## monoclinic ZnWO₄ (P2/c, no. 13), -1% biaxial strain in the (010) plane
PET-MAD-S 1.6+D3(BJ) (machine-learned potential) results
strain energy per atom: 1.772 meV atom⁻¹
mean in-plane stress σ_∥ (positive = tensile): -2.645 GPa

## InCrO2 (C2/m), +1.5% biaxial strain in the (010) plane
PET-OMat-S (machine-learned potential) results
strain energy per atom: 5.447 meV atom⁻¹
mean in-plane stress σ_∥ (positive = tensile): 4.165 GPa

## tetragonal ordered Sr₀.₅Ca₀.₅Te₂ (P4/nbm, no. 125), +1.6% uniaxial strain along [110]
r2SCAN results
strain energy per atom: 2.363 meV atom⁻¹
axial stress under uniaxial loading (tensile positive): 1.447 GPa

## orthorhombic BaCaPb (Pnma, no. 62), -0.5% biaxial strain in the (100) plane
r2SCAN results
strain energy per atom: 0.503 meV atom⁻¹
mean in-plane stress σ_∥ (positive = tensile): -0.309 GPa

## W2Mo2S5Te3 (P3m1), -2.4% uniaxial strain along [11-20], other dimensions held
r2SCAN+D3(BJ) results
strain energy per atom: 8.083 meV atom⁻¹
axial stress under uniaxial loading (tensile positive): -5.336 GPa

## wurtzite BeO, -1.2% uniaxial strain along [1-100]
Tersoff (force field) results
strain energy per atom: 1.473 meV atom⁻¹
axial stress under uniaxial loading (tensile positive): -5.322 GPa

## In2AsP (P4/mmm), +1.5% shear strain between [001] and [110]
rVV10 results
remark: doubtful: the k-mesh, or the interpolation on it, may be too coarse
strain energy per atom: 0.323 meV atom⁻¹
shear stress: 0.325 GPa

## LaBiS (P4/nmm), -2.4% biaxial strain in the (001) plane, other dimensions held
PET-OMat-S (machine-learned potential) results
strain energy per atom: 19.91 meV atom⁻¹
mean in-plane stress σ_∥ (positive = tensile): -4.990 GPa

## trigonal In₂Al₄As₃P₃ (P3m1, no. 156), +1.5% biaxial strain in the (0001) plane
PET-OMAD-S (machine-learned potential) results
strain energy per atom: 4.603 meV atom⁻¹
mean in-plane stress σ_∥ (positive = tensile): 2.071 GPa

## rhombohedral Li₂CaPbCl₆ (R3, no. 146), +3% uniaxial strain along [0001], other dimensions held
r2SCAN results
strain energy per atom: 1.706 meV atom⁻¹
axial stress under uniaxial loading (tensile positive): 0.889 GPa

## orthorhombic Ti₂PtAl₃ (Cmmm, no. 65), +3% shear strain between [100] and [010]
EAM (force field) results
remark: doubtful: it relaxed to a cell whose proportions differ from the given one's by over 8%
strain energy per atom: 1.659 meV atom⁻¹
shear stress: 1.071 GPa

## tetragonal NpCuPO (P4/nmm, no. 129), +1.6% uniaxial strain along [001]
PET-OMat-S (machine-learned potential) results
strain energy per atom: 1.348 meV atom⁻¹
axial stress under uniaxial loading (tensile positive): 1.975 GPa

## tetragonal Ca₃Ag₂Ga (P4/mmm, no. 123), -2% biaxial strain in the (100) plane
HSE06 results
remark: doubtful
strain energy per atom: 4.830 meV atom⁻¹

## monoclinic Ag₅Te₂Se (C2/c, no. 15), +1.2% biaxial strain in the (001) plane
PBEsol results
strain energy per atom: 1.438 meV atom⁻¹
mean in-plane stress σ_∥ (positive = tensile): 0.799 GPa

## trigonal Sr₃Ag₂Zn₂Sb₄ (P3̄m1, no. 164), +4.5% shear strain between [1-100] and [0001]
PET-OMAD-S (machine-learned potential) results
strain energy per atom: 2.941 meV atom⁻¹
shear stress: 0.737 GPa

## triclinic CaGe₂O₅ (P1̄, no. 2), -2.25% biaxial strain in the (001) plane, other dimensions held
rigid-ion Morse (force field) results
remark: doubtful
strain energy per atom: 13.13 meV atom⁻¹
mean in-plane stress σ_∥ (positive = tensile): -8.397 GPa